{"formula": "NiGe(BO₃)₂", "sg": "R-3, #148", "xc": "HSE06, on the structure from r²SCAN+U", "high-frequency dielectric constant": 3.46}
{"formula": "maricite-type AgMnVO₄", "xc": "HSE06, on the structure from r²SCAN+U", "high-frequency dielectric constant": 4.59}
{"formula": "K₂MnV₂O₇", "sg": "P-42₁m, #113", "xc": "HSE06, on the structure from r²SCAN+U", "high-frequency dielectric constant": 2.89}
{"formula": "pyrochlore neodymium tin oxide", "xc": "r²SCANh", "high-frequency dielectric constant": 3.96, "wavenumber of the lowest optical phonon at the Γ point [cm-1]": 64, "frequency of the highest optical mode at the Γ point (LO–TO splitting included) [cm-1]": 725}
{"formula": "KHoO₂", "sg": "R-3m, #166", "xc": "r²SCANh", "high-frequency dielectric constant": 3.24, "wavenumber of the lowest optical phonon at the Γ point [cm-1]": 103, "frequency of the highest optical mode at the Γ point (LO–TO splitting included) [cm-1]": 534}
{"formula": "rock-salt baria", "sg": "Fm-3m, #225", "experiment": "electronic permittivity = 4 (298 K)", "xc": "r²SCAN0", "high-frequency dielectric constant": 3.52, "wavenumber of the lowest optical phonon at the Γ point [cm-1]": 119, "frequency of the highest optical mode at the Γ point (LO–TO splitting included) [cm-1]": 422}
{"formula": "ilmenite-type magnesium metastannate", "xc": "r²SCANh", "high-frequency dielectric constant": 3.43, "wavenumber of the lowest optical phonon at the Γ point [cm-1]": 163, "frequency of the highest optical mode at the Γ point (LO–TO splitting included) [cm-1]": 709}
{"formula": "sulvanite Cu₃NbTe₄", "sg": "P-43m, #215", "xc": "DFT (r2SCAN)", "high-frequency dielectric constant": 9.40}